{"formula": "cubic Ba4Bi3", "sg": "I-43d", "case": "+0.75% biaxial strain in the (111) plane", "xc": "DFT (PBEsol)", "remark": "doubtful", "electronic density of states near the Fermi level (within about 0.4 eV) [states/eV per atom]": 0.618}
{"formula": "rhombohedral LuAu3Al7", "sg": "R-3c", "xc": "PBEsol+U", "electronic density of states near the Fermi level (within about 0.4 eV) [states/eV per atom]": 0.197}